Computed values

| Compound | Space group | Functional | Plasma frequency [eV] | Rms Fermi velocity [×10⁵ m/s] | Resistivity times mean free path [×10⁻¹⁶ Ω m²] | Lowest plasma frequency [eV] | Highest plasma frequency [eV] | Resistivity times mean free path along best axis [×10⁻¹⁶ Ω m²] |
|---|---|---|---|---|---|---|---|---|
| MgPd2 | I4/mmm | r²SCAN | 6.71 | 9.34 | 10.2 | 6.68 | 6.73 | 10.2 |